Calculated properties

- HgW2Se2S2 (space group P-3m1): r2SCAN shear modulus 22 GPa, Young's modulus 56 GPa
- Zr2Tc2C3 (space group C2/m, no. 12): PBE0 volume 13 Å³ per atom